{"formula": "(100) surface of α-PbO2-type (Pbcn) GeO2", "case": "unpassivated, minimum-energy termination among those tried", "xc": "r²SCAN+rVV10", "remark": "not checked against measurements", "surface energy [J/m²]": 2.10}